First-principles data

## AgZn3InS5 (P1), Ag vacancy, site 1a at 0 0 0
r²SCAN with HSE06 band edges results
remark: further charges may be stable
number of unpaired spins in charge state 0: 1
number of unpaired spins in charge state -1: 0.00

## gallium arsenide (GaAs), complex of As-site O and Ga-site B
HSE06 hybrid DFT results
pairing energy (B<sub>Ga</sub><sup>×</sup> + O<sub>As</sub><sup>•</sup> ⇌ (B<sub>Ga</sub>-O<sub>As</sub>)<sup>•</sup>, positive if bound): 0.14 eV

## Mg2VN3 (Cmc21), S on N's site, site 8b at 0.15 0.18 0.58
r²SCAN with HSE06 band edges results
remark: further charges may be stable
(0/+1) charge transition level above the VBM: 2.27 eV
(0/+1) charge transition level below the CBM: 0.79 eV

## cubic indium aluminum antimonide (In<sub>3</sub>AlSb<sub>4</sub>) (P-43m), vacant Al site
r²SCAN+rVV10 with HSE06 band edges results
zero-phonon line for electron capture in charge state -2: 0.56 eV
reorganisation energy λ for electron capture by a centre of charge -2: 0.10 eV
average phonon energy ⟨ħω⟩ for electron trapping at a defect of charge -2: 15 meV
lower limit on the Huang–Rhys factor for electron capture by a center of charge -2: 7.1
classical NMP barrier (e⁻ capture, initial charge state -2): 0.50 eV
peak emission energy E<sub>em</sub> for electron capture at charge -2 (if radiative): 0.45 eV